First-principles data

Ru (hcp) sigma-7 (21-30)[0001] symmetric tilt boundary containing Y (area per solute atom of 0.61 nm²) was studied in r2SCAN (remark: this method missed its lab check), where its segregation energy at the most stable site, relative to a substitutional site in bulk Ru (negative = favorable segregation) equals -3.28 eV.